Simulation summary

fcc Zr, Hf_Zr, 1 in 27 by r²SCAN => lattice constant a 4.527 Å, mean distance from the doped site to its 12 nearest neighbours 3.188 Å, change in volume per atom -0.105 %
cristobalite-like GeSe₂ (space group I4̄2d) by r²SCAN => computed widest gap near the Fermi level 1.719 eV, computed gap between filled and empty levels 1.719 eV [measured: GeSe2 (amorphous): optical gap = 2.2 eV (optical absorption)]